Simulation summary

cation-codoped polar orthorhombic Hf0.5Zr0.5O2 containing Al (6.25% of cation sites) and P (6.25% of cation sites), unstressed, one Hf14Zr14Al2P2O64 special quasi-random structure, single-domain, long axis labelled 1, positive 3 along the polarization relative to the fluorite parent phase by PBEsol (remark: not checked against measurements) → stiffness coefficient C44 73 GPa, stiffness coefficient C55 67 GPa, stiffness coefficient C66 84 GPa
polar orthorhombic (Pca21) Hf0.5Zr0.5O2 with Tb on 18.8% of the cation sites and compensating vacancies on 4.69% of the O sites, stress-free, one quasi-random Hf13Zr13Tb6O61 cell, single domain, axis 1 the long one and 3 along the polarization as counted from fluorite by PBEsol (remark: not checked against measurements; the polar phase is strongly distorted; a more distorted form of the stress-free polar phase is lower) → stiffness coefficient C44 50 GPa, stiffness coefficient C55 63 GPa, stiffness coefficient C66 75 GPa